DFT results

## Zr-doped wurtzite AlN with Zr on 6.25% of cation sites and charge-compensating vacancies on 2.08% of cation sites, (0001) growth plane, +3% biaxial strain, one quasi-random Al₄₄Zr₃N₄₈ simulation cell, free of domain walls
r²SCAN results
remark: not checked against measurements
stiffness tensor element c11: 321 GPa
stiffness tensor element c12: 102 GPa
stiffness tensor element c13: 108 GPa
stiffness tensor element c33: 237 GPa
stiffness tensor element c44: 126 GPa

## H/4H-SiC(0001) at a coverage of one H on every surface Si site, etch step (*C)3SiH + H2O(g) → (*C)2SiH(OH) + *CH (H2O breaking the Si-C back bond), computational cell spanning 0.98 nm² in the surface plane
HSE06-D3(BJ)//r2SCAN+rVV10 with a ωB97M-V cluster correction results
remark: r2SCAN+rVV10 missed its lab check on barriers; on the hexagonally stacked one of this polytype's two terraces
intrinsic activation barrier (referenced to the adsorbed reactants): 2.45 eV
transition-state energy relative to the separated reactants: 2.35 eV
reverse barrier: 1.43 eV
largest energy rise from any state to a later one on the reaction profile (overall barrier): 2.45 eV

## α-quartz silica, O vacancy defect, total magnetic moment 0 μB for q = 0 and 1 μB for q = -1
HISS results
remark: the same atoms are lower as another defect; such barriers missed their lab check, and real ones can be far lower
electron capture barrier Eb (classical, CCD, initial charge state q = 0): 0.35 eV

## ZrCl4 adsorbed on β-Si3N4(0001) with 6.0 OH and 6.0 NH per nm², coverage 0.67 per nm², intact
RPBE-D3//r2SCAN+rVV10 results
remark: not checked against measurements; the surface is metastable, as it has a lower form; a bond of the surface opens
E_ads (negative for stable adsorption): -1.09 eV

## amorphous phase of In-Ga-Zn-O with 1:3:2 cation stoichiometry, Zn atom (bonded to 4 O; 3.69 Å from the defect) at an O vacancy (charge 0; the missing O was bonded to 1 Ga and 3 Zn; nearest metals Zn at 1.4 Å, Ga at 1.6 Å, Zn at 2.0 Å, Zn at 2.0 Å and Ga at 3.1 Å)
r²SCAN results
remark: such values missed their lab check; a learned potential made the glass
⁶⁷Zn NMR quadrupolar coupling parameter C_Q: -19.3 MHz
asymmetry ηQ of the quadrupole coupling tensor: 0.30

## gaseous WHCl4, name: tetrachlorohydridotungsten
ωB97X-D3(BJ) results
largest ∠Cl–W–H: 123 °

## a-InGaZnO₄ at a low density of 4.75 g/cm³, O atom (bonded to 1 In, 1 Ga and 1 Zn; to 2 In, 1 Ga and 1 Zn without the defect; 1.90 Å from the defect) at interstitial H (charge -1; as a hydroxyl; nearest metals Ga at 2.3 Å, In at 2.6 Å, Zn at 3.0 Å, Ga at 3.1 Å and In at 3.1 Å)
r²SCAN results
remark: not checked against measurements; a learned potential made the glass; metals trap two of the electrons, and in HSE06 such forms are almost never as stable as charge +1; without the cell's charged background, about 0.2 eV higher per unit of positive charge; with the core hole its sign may differ
initial-state chemical shift of the O 1s binding energy from its mean in the defect-free film: -0.15 eV
ΔEB(O 1s, initial state) with respect to the same site in the defect-free cell: -0.59 eV

## the gas-phase dissociative electron attachment e⁻ + Se(SiMe3)2 → Se(SiMe3)⁻ + SiMe3
PBE0-D3(BJ)//ωB97X-D3(BJ) results
remark: not checked against measurements
minimum energy thermochemically required for the reaction at 0 K: 1.13 eV

## gas-phase reaction HfCp2(NMe2)2 → HfCp2(NMe2) + NMe2
a collision-limit estimate on PBE0-D3(BJ) results
remark: not checked against measurements
log₁₀ of the upper-bound high-pressure-limit rate coefficient in s⁻¹ at 200 °C: -12.1
log₁₀ of the upper-bound high-pressure-limit rate coefficient in s⁻¹ at 300 °C: -6.5
log₁₀ of the upper-bound high-pressure-limit rate coefficient in s⁻¹ at 400 °C: -2.6

## gaseous POCl3⁻, doublet, anion of: phosphoryl chloride
ωB97X-D3(BJ) results
Hirshfeld charge q(P): 0.27 e
Hirshfeld charge q(O): -0.42 e
minimum Hirshfeld charge on a single Cl atom: -0.32 e
maximum Cl partial atomic charge (Hirshfeld): -0.20 e
unpaired spin population on phosphorus from Hirshfeld analysis: 0.34
unpaired spin population on oxygen from Hirshfeld analysis: 0.04

## bare RuAl(110), I atom (bonded to Ti, and to Ru of the surface) of intact adsorbed TiI4, coverage 1.00 per nm²
r2SCAN+rVV10 results
remark: partly dissociated, with a bond stretched by over 18%; at best metastable, as a reacted form is lower
I-Ti bond distance: 2.77 angstrom
I(adsorbate)-Ru(surface) bond distance: 2.73 angstrom
height above the topmost non-hydrogen atom of the adsorbate-free surface: 2.9 angstrom

## interstitial O in a heterostructure of monoclinic HfO₂(001) between Ti₃AlC(001) electrodes, N = 7.5×10¹³ cm⁻², 1.9 Å from the electrode's outermost plane at interface 1
HSE06 results
remark: one site in one model; run without spin
number of electrons transferred from the defect to the electrode (Bader): -0.83
oxygen Bader charge: -1.55 e